Computed values

180° domain wall on (110) in polar orthorhombic (Pca21) ZrO2, with the tetragonal pattern reversed and the polar layers shifted by half a cell by LDA on r²SCAN+rVV10 geometries (remark: not checked against measurements) -> domain wall energy 524.3 mJ/m², barrier for rigid one-step wall motion, O staying in its cation tetrahedron 177.6 mJ/m²